Crystal  System  Method  Remark  300 °C reverse rate constant per site at unit coverages, log10(k/s⁻¹)
ALD surface step Si2H6* + F* → SiH3SiH2* + HF* on Mo(321) with 10.8 nm⁻² of preadsorbed F  slab area 1.11 × 10⁻¹⁴ cm² per cell  harmonic transition-state theory on optB88-vdW//rev-vdW-DF2  the same calculation in rev-vdW-DF2 missed its lab check on clean surfaces' barriers; an adsorbed state may be short-lived; the barrier may be far too high, as the path may not begin at the reactant's lowest pose  1.1
RuH2(PF3)* dissociation into RuH2* and PF3* on the Al/Ru-terminated RuAl(110) surface  -  harmonic transition-state theory on optB88-vdW//rev-vdW-DF2  the same calculation in rev-vdW-DF2 missed its lab check on barriers; the saddle has no imaginary mode on a rigid slab  11.0